First-principles data

Lu5Ir2 [C2/c], (001) surface, 10.4 Å film
functional: PET-MAD-S 1.6 (machine-learned potential)
surface energy: 1.5 J/m²

In2Ga5As6Sb [R3m], neutral Ga-on-As antisite (site 4 of 6), 42-atom cell
functional: DFT (PBEsol)
remark: doubtful: it relaxed to a cell whose proportions differ from the given one's by over 8%
net spin moment of the cell: 0.153 μB
largest spin moment on one atom: 0.017 μB

LaRuGe [P4/nmm], point defect H_i^{×}, 24-atom supercell
functional: v2-sregTM
density of states within about 0.4 eV of the Fermi level: 0.657 states/eV per atom

InAl3Sb4(11-20) surface [R3m], film 8.8 angstroms in thickness
functional: DFT (PBEsol)
calculated smallest direct gap: 1.119 eV

MgO [Fm-3m], Rh substituting for Mg, 1 in 27
functional: hybrid DFT (HSE06)
remark: doubtful
calculated widest gap near the Fermi level: 2.694 eV
expt.: undoped MgO (Fm-3m): band gap = 7.7 eV (approximate)

YAuCuIn, (110) film, about 10 Å thick, with Cd for the outermost Au
functional: DFT (PBEsol)
work function: 4.1 eV

Tl2PdHgCl6 [C2/m]
functional: MACE-MPA-0 (machine-learned potential)
volume: 34 Å³ per atom

Ca6RuO8 [I4/mmm], point defect V_O^{×} (5-fold site), 30-atom supercell
functional: BEEF-vdW
remark: doubtful: the average over energy may be far from the value at the Fermi level itself, and can even change the other way
density of states within about 0.4 eV of the Fermi level: 0.221 states/eV per atom
spin polarisation near the Fermi level: -92.71 %

Ag4Ge2S4TeSe [Cm]
functional: LAK
remark: doubtful: it includes the strain energy of another functional's geometry
formation energy: -0.3 eV per atom

BeCdSe2 [I-42d]
functional: PET-OMat-S (machine-learned potential)
lowest optical phonon at the zone centre (negative if imaginary): 65.87 cm⁻¹

Ba4Bi2S [C2/m], (010) surface, 9.6 Å film
functional: HISS+SOC
electron affinity: 1.9 eV

Cs2UO4 (cesium uranate) [I4/mmm], (100) surface plane, film 4.4 angstroms in thickness
functional: DFT (r2SCAN)
electron affinity: 1.7 eV